Simulation summary

## Cl-terminated Si0.5Ge0.5(100)-(2×1) (one Cl per dimer atom), recoil ejection of SiCl from the surface, SiCl launched outward along the surface normal as a whole with 8.721 eV, one trajectory, 2 Si-Si and 1 Si-Ge bonds to the substrate, Si 2.10 Å under the highest atom, 1.22 nm² surface cell, 0 K
r²SCAN molecular dynamics results
displacement of the most displaced slab atom as the departing SiCl clears the surface: 0.96 Å